Simulation summary

formula	space group	method	mean shielding of ¹³C [ppm]	spread of ¹³C's shielding between its sites [ppm]
C2K2O4	Pbam	r²SCAN-L	9	0